formula	space group	functional	magnetic moment [μB/atom]
MgSnN2	Pmn21	r2SCANh	0.00
Li2MgSnSe4	I-4	r2SCAN+rVV10	0.00